Computed values

r2SCAN on HSE06 geometries gives Nb on Zr's site next to interstitial F in monoclinic ZrO2 (P21/c) (charge -2, spin 1, about C1 symmetry, nucleus: Zr with 7 O at 2.03 to 2.30 Å, 3.39 Å from the atom with the most spin) (remark: hardly checked against measurements for such a metal; the isotropic part is numerically unsure by about 3 MHz; the isotropic part lacks core polarization; in a test radical the isotropic part was over 25% off the all-electron value) an isotropic hyperfine parameter a for zirconium-91 of -2.69 MHz.
HSE06 gives Al on Zr's site next to W on Hf's site in HfZrO4 (Pc) (polar orthorhombic phase, Hf and Zr in alternate (001) planes, charge -3, spin 1, about C1 symmetry, nucleus: Zr with 7 O at 2.06 to 2.45 Å and 1 W at 2.77 Å, 2.77 Å from the atom with the most spin) (remark: hardly checked against measurements for such a metal; the isotropic part is numerically unsure by about 3 MHz; the isotropic part lacks core polarization) an isotropic hyperfine parameter a for zirconium-91 of 2.90 MHz.